{"compound": "InGaZnO4 (amorphous, quench rate = 270 K/ps)", "system": "H on metal at an O vacancy holding one H (charge +1)", "method": "LAK on r2SCAN geometries", "remark": "such values missed their lab check, which had only other elements; a learned potential made the glass; some sites include a lasting rearrangement of the glass", "size of the quadrupole coupling C_Q of ²H (mean over the 5 sites where it's bonded to 1 In and 1 Ga) [MHz]": 0.064, "size of the quadrupole coupling C_Q of ²H (mean over the 3 sites where it's bonded to 1 In and 1 Zn) [MHz]": 0.064}